DFT-HSE06 run on Mg3Y3AuCu2 (space group P-62m), (10-10) face, 19.2-Å-thick slab (remark: doubtful: it includes the strain energy of another functional's geometry) finished: surface energy σ = 1.24 J/m2
PET-OMat-S (machine-learned potential) run on Pt2Pd4B (space group Fddd), neutral V_Pt, pure-element reservoirs, 28-atom supercell finished: defect formation energy = 1.28 eV